DFT results

MnTi2GeO6 [P1] / r²SCAN+U / energy of formation: -2.6 eV per atom
Sb2Te3 [Pnma] / r²SCAN+rVV10 / energy of formation: -0.1 eV per atom [expt.: Sb2Te3 (R-3m): formation enthalpy -56.49 kJ/mol (273 K, metal solution calorimetry)]
GdFe3Be2 [P6/mmm] / r2SCAN / energy of formation: 0.0 eV per atom
K2CuMn2(SH)S3 [Pmc2_1] / r2SCAN / energy of formation: -1.0 eV per atom
KYMo2O8 [Pbcn] / r²SCAN+rVV10 / energy of formation: -2.7 eV per atom
CrO(PO4) [Ama2] / r²SCAN+U / energy of formation: -2.0 eV per atom
CoPd7Si4 [P-62m] / r2SCAN / energy of formation: -0.6 eV per atom
Zn2V2O7 [P-1] / r2SCAN / energy of formation: -2.2 eV per atom
PdSc2O4 [I4/mmm] / r2SCAN / energy of formation: -2.6 eV per atom
Ti5Nb2Mn9Zn2 [P1] / r2SCAN / energy of formation: -0.1 eV per atom
Li2CoN [P-3m1] / r2SCAN / energy of formation: -0.4 eV per atom
Ta8Mn7In5 [P4/mmm] / r2SCAN / energy of formation: 0.0 eV per atom